First-principles data

Compound	Symmetry	Case	Functional	Remark	Result	experimental value
FeSb<sub>8</sub>(BF<sub>4</sub>)<sub>7</sub>F<sub>36</sub>	Pm, no. 6	-	r2SCAN+rVV10	-	modulus of rigidity (G) 7 GPa; modulus of elasticity in tension 19 GPa	-
Mg2TeO5	Cmcm	(110) surface	r2SCAN	-	ionization energy 7.09 eV	-
MgTi2N3	P-3m1	-	r2SCAN	-	weighted surface energy of the Wulff shape 1.33 J m⁻²; percentage area of the main crystallographic form in the equilibrium habit 100 %; flatness of the crystal's equilibrium form 1; elongation of the equilibrium morphology 1.01; sphericity of the equilibrium crystal shape 0.81; formation energy E<sub>f</sub> of 5 nm NPs -1.582 eV/atom	-
Rb<sub>2</sub>OsO<sub>5</sub>	Pnma, no. 62	-	HSE06	-	calculated E<sub>gap</sub> 3.13 eV	-
MgZnVO<sub>4</sub>	Imma, no. 74	-	r2SCAN	-	formation energy -2.48 eV/atom	-
CsZr<sub>6</sub>Te<sub>2</sub>	I4/mmm, no. 139	-	PBEsol	-	density ρ 6.77 g/cm3; ΔE vs. competing phases 71 meV per atom; D(E<sub>F</sub>) 1.15 per eV per atom	-
(011)-oriented AgIn<sub>5</sub>Hf<sub>2</sub>(BO<sub>3</sub>)<sub>8</sub> surface	P-1, no. 2	-	r2SCAN	-	surface formation energy 0.87 J m⁻²	-
Al<sub>3</sub>MoO<sub>6</sub>	R-3, no. 148	-	r2SCAN+U	-	modulus of rigidity (G) 137 GPa; modulus of elasticity in tension 345 GPa	-
Sr<sub>2</sub>MgHfO<sub>5</sub>	Ima2, no. 46	-	r2SCAN	-	modulus of rigidity (G) 64 GPa; modulus of elasticity in tension 163 GPa	-
TiNb2MoC4	P21/m	-	r2SCAN	-	modulus of rigidity (G) 210 GPa; modulus of elasticity in tension 512 GPa	-
KGdF4	Pnma	-	r2SCAN	the magnetic order is undecided	net magnetic moment μ 1.17 μB/atom	-
Lu<sub>2</sub>ZrO<sub>5</sub>	Cmcm, no. 63	-	r2SCAN	-	volume 14.9 Å³ per atom	-
(101)-oriented Na<sub>4</sub>Hf<sub>3</sub>Ti<sub>9</sub>N<sub>16</sub> surface	Pm, no. 6	-	r2SCAN	-	surface formation energy 1.16 J m⁻²	-
Cs<sub>2</sub>InGaO<sub>4</sub>	I-4, no. 82	-	HSE06	-	volume 19.5 Å³ per atom	-
Ag<sub>3</sub>PbZn<sub>2</sub>O<sub>6</sub>	C2/m, no. 12	-	r2SCAN	-	net magnetic moment μ 0.00 μB/atom	-
Ca2AgIO6	Pnnm	(021) surface	r2SCAN	-	surface formation energy 0.85 J m⁻²	-
KBiO<sub>3</sub>	P-31c, no. 163	-	HSE06	-	calculated direct band gap 2.69 eV; calculated SOC-corrected band gap 2.69 eV	KBiO3 (phase not stated): band gap 2.04 eV
Y<sub>10</sub>Pt<sub>5</sub>Bi	P4/nbm, no. 125	-	BEEF-vdW	-	formation energy -0.93 eV/atom	-
Ti<sub>9</sub>Si<sub>12</sub>Se<sub>2</sub>S	Imm2, no. 44	-	r2SCAN	-	K<sub>0</sub> 131 GPa	-
Sr<sub>2</sub>WO<sub>5</sub>	P2<sub>1</sub>/c, no. 14	N-on-O substitution	the study of a defect (r2SCAN, against HSE06's band edges, with one trapped carrier's self-interaction removed)	-	defect formation energy for a midgap Fermi level, minimized over the allowed atomic chemical potentials 0.67 eV	-
Ca<sub>7</sub>ZnMn<sub>8</sub>Te<sub>8</sub>O<sub>48</sub>	P312, no. 149	-	r2SCAN+U	the magnetic order is undecided	net magnetic moment μ 0.00 μB/atom	-
Cs<sub>2</sub>Na	P6<sub>3</sub>/mmc, no. 194	-	r2SCAN+rVV10	-	formation energy 0.06 eV/atom	-
TlDy<sub>15</sub>O<sub>23</sub>(O<sub>2</sub>)	P1, no. 1	-	r2SCAN	-	K<sub>0</sub> 151 GPa	-
VO<sub>2</sub>F·H<sub>2</sub>O	P1, no. 1	-	r2SCAN+rVV10	-	modulus of rigidity (G) 17 GPa; modulus of elasticity in tension 45 GPa	-
SmCoGa<sub>5</sub>	P4/mmm, no. 123	-	r2SCAN	4f moments left out	net magnetic moment μ 0.00 μB/atom	-
alpha-Fe<sub>2</sub>O<sub>3</sub>	R-3c, no. 167	-	r2SCAN+U	-	density ρ 5.23 g/cm3; ΔE vs. competing phases -110 meV per atom	density 5.25 g/cm³ (288 to 293 K)
Al6CrO12	R-3	-	r2SCAN+rVV10	-	formation energy -2.84 eV/atom	-
Eu2Pa2O7	Fd-3m	-	r2SCAN	-	calculated E<sub>gap</sub> 0.00 eV	-
BeTe	P4<sub>2</sub>/mnm, no. 136	-	HSE06 with spin-orbit coupling	-	HSE06 direct–fundamental gap difference including SOC 0.28 eV; E<sub>g</sub>(HSE06) − E<sub>g</sub>(HSE06+SOC) 0.31 eV	-
CaTi<sub>2</sub>O<sub>5</sub>	Pnma, no. 62	-	HSE06	-	calculated E<sub>gap</sub> 4.48 eV	-
KCuZrTe<sub>3</sub>	Cmcm, no. 63	-	r2SCAN+rVV10	-	K<sub>0</sub> 31 GPa	-
HgF2·H2O	P21/m	-	r2SCAN+rVV10	-	net magnetic moment μ 0.00 μB/atom	-